DFT results

Ru₄Bi₇Pb (space group Cm, No. 8) by r2SCAN => electronic DOS in a window of about ±0.4 eV centered on the Fermi energy 0.515 states/eV per atom, G_VRH 50.98 GPa, E_Hill 130.4 GPa, isotropic Poisson ratio (VRH) 0.279, longitudinal wave velocity of the polycrystalline aggregate 3.738 km s⁻¹, transverse acoustic velocity vT in polycrystalline form 2.071 km s⁻¹
GeSi7 (space group R-3m), As substituting for Ge, under +0.8% of biaxial strain in the (0001) plane ({111} on the underlying cubic axes), 14.3% As by PBEsol => electronic DOS in a window of about ±0.4 eV centered on the Fermi energy 0.465 states/eV per atom
TaNb₂WSe₈ (space group Pmm2, No. 25), neutral vacant Nb site (Va_Nb) (site 1 of 2), 48-site supercell by HSE06+D3(BJ) => electronic DOS in a window of about ±0.4 eV centered on the Fermi energy 0.331 states/eV per atom
Y₃Sc₂Sb₃ (space group P6₃/mcm, No. 193), Y-site Lu (Lu_Y), on 1 of 12 sublattice sites by r2SCAN+SOC => electronic DOS in a window of about ±0.4 eV centered on the Fermi energy 0.758 states/eV per atom
HfNi₄Al₃ (space group P4/mmm, No. 123) by rev-vdW-DF2 => electronic DOS in a window of about ±0.4 eV centered on the Fermi energy 0.525 states/eV per atom
RuPtNi₂Al₄ (space group P4mm, No. 99) by HISS => electronic DOS in a window of about ±0.4 eV centered on the Fermi energy 0.248 states/eV per atom
bcc Sr, neutral interstitial O (Oᵢ), 32-site supercell by PBEsol => electronic DOS in a window of about ±0.4 eV centered on the Fermi energy 1.304 states/eV per atom
Hf₂ZrCo₃ (space group P4/mmm, No. 123), Co-site Ir (Ir_Co) (14-fold site), on 1 of 12 sublattice sites by r2SCAN => electronic DOS in a window of about ±0.4 eV centered on the Fermi energy 0.499 states/eV per atom, spin polarisation in the vicinity of the Fermi level 62.19 %, total spin moment ms of the cell 11.51 μ_B, largest local magnetic moment (spin contribution) 1.514 μ_B